First-principles data

Task: estimate the harmonic transition-state theory on r2SCAN+rVV10//rev-vdW-DF2 result for the reaction SiH3CH3* → CH3* + SiH3* on Ni-terminated δ-Ni2Si(100) (axes b < a < c) precovered with 5.7 Cl per nm² (periodic surface cell of 1.05 square nanometres) (remark: the same calculation in rev-vdW-DF2 missed its lab check on clean surfaces' barriers; the layer rearranges into a higher form than its reference, and a lower one may exist; the barrier may be too low, as DFT didn't follow the whole path).
Answer: log10 k$_{fwd}$ (s⁻¹) at 200 °C -3.5, log10 k$_{fwd}$ (s⁻¹) at 300 °C -0.8, log10 k$_{fwd}$ (s⁻¹) at 400 °C 1.1, common logarithm of the rate constant of the back reaction in s⁻¹ per site, at 300 °C and unit coverages 0.2 and log10 γ (reaction probability per gas-phase collision with the surface, no blocking by the layer, 300 °C) -2.0

Q: What does rev-vdW-DF2//r2SCAN+rVV10 give for the reaction InCl3(CO)* + CO(g) → InCl3(CO)2* at a top In atom (originally bonded to 5 O) on clean In$_2$O$_3$(111) surface of the bixbyite phase (in-plane supercell area: 1.78 nm2) (remark: not checked against measurements; a state may be metastable)?
A: The energy change on ligand uptake is -0.37 eV.

Task: estimate the LAK on r2SCAN geometries result for a Ga atom (bonded to 4 O; 3.47 Å from the defect) at interstitial H (charge +1; as a hydroxyl; nearest metals Ga at 2.4 Å, Zn at 2.6 Å, In at 3.0 Å, Ga at 3.1 Å and Zn at 3.3 Å) in a-In–Ga–Zn–O with cation ratio In:Ga:Zn = 1:3:2 (remark: such values missed their lab check; a learned potential made the glass; the sign means little, as η is near 1).
Answer: NQCC C_Q for Ga-71 12.2 MHz

Q: What does r2SCAN+rVV10 give for the reaction Si-O + CH3OH → Si-OCH3 + H-O of one molecule with one Si-O bond in amorphous La2Si2O7 (at one 1.64 Å bond picked as typical, with the attacked Si bonded to 4 O, and the leaving O to 1 Si and 2 La at angles of 95° and 118° to the bond, before the molecule comes) (remark: a learned potential made the glass)?
A: The Bader charge on the attacked Si atom is 3.22 e and the Bader charge on the leaving O atom is -1.51 e.